Calculated properties

Crystal; Symmetry; System; Theory; Remark; Substitution energy [eV]
As6In7P; P1; Sb at the As position (site 2 of 6), 1 in 12; MACE-MPA-0+D3(BJ) (machine-learned potential); -; 0.42
rock salt scandium nitride; Fm-3m; Se at the Sc position, 1 in 27; optPBE-vdW; doubtful: it includes the strain energy of another functional's geometry; 7.66